{"formula": "tetragonal VOF3", "sg": "P-42_1m, tetragonal", "xc": "HSEsol", "calculated band gap Eg [eV]": 5.13}
{"formula": "rhombohedral Li4AsF", "sg": "R-3m, rhombohedral", "xc": "GGA-PBE", "calculated band gap Eg [eV]": 1.28}
{"formula": "trigonal Ge2Si", "sg": "P3m1, trigonal", "xc": "DFT-LDA", "calculated band gap Eg [eV]": 0.34}
{"formula": "LiCu2", "sg": "P-3m1", "case": "on the lattice of LiAg2", "xc": "r²SCAN", "calculated band gap Eg [eV]": 0.00}
{"formula": "orthorhombic HfSn3O8", "sg": "C222, orthorhombic", "case": "under biaxial strain of -2.25% in the (001) plane, other dimensions fixed", "xc": "PBE0@PBE", "calculated band gap Eg [eV]": 5.36}
{"formula": "tetragonal ZrHfO4", "sg": "P-4m2, tetragonal", "case": "using the ZrTiO4 cell parameters", "xc": "GW (G0W0 from PBE)", "calculated band gap Eg [eV]": 6.04}
{"formula": "monoclinic CaHfTa2O8", "sg": "P2, monoclinic", "xc": "HSE06@PBE", "calculated band gap Eg [eV]": 5.96}
{"formula": "orthorhombic SiPBr", "sg": "Ima2, orthorhombic", "case": "+2% strain applied along the [001] axis", "xc": "HSE06@PBE", "calculated band gap Eg [eV]": 1.64}
{"formula": "orthorhombic HfVO4", "sg": "Cmmm, orthorhombic", "case": "biaxially strained by -3% in the (001) plane", "xc": "GGA-PBEsol", "calculated band gap Eg [eV]": 0.00}
{"formula": "NiAl5", "sg": "C2/m", "case": "-4.5% uniaxial strain along [100]", "xc": "DFT-LDA", "calculated band gap Eg [eV]": 0.00}
{"formula": "monoclinic BaAl2ZrO6", "sg": "P2_1/m, monoclinic", "case": "at p = 6 GPa", "xc": "GGA-PBEsol", "calculated band gap Eg [eV]": 2.19}
{"formula": "rhombohedral Li2TaNbO6", "sg": "R-3, rhombohedral", "case": "-3.6% strain applied along the [0001] axis", "xc": "GW (G0W0 from PBE)", "calculated band gap Eg [eV]": 4.14}